PET-MAD-S 1.6 (machine-learned potential) run on SnSi3 [Fmm2] finished: ΔH_f = 0.22 eV atom⁻¹
SCAN run on ZrTa3Si4 [Pm] finished: D(E) averaged from about 0.2 eV below to about 0.2 eV above E_F = 0.465 states/eV per atom
GW (G0W0@PBE) run on gamma-copper monobromide finished: calculated minimum direct band gap = 1.178 eV [experiment: band gap 3.08 eV (direct)]
LDA run on Mg6HgTe7 [R3m], on the lattice of Cd6HgTe7 finished: electron band mass = 0.12 m0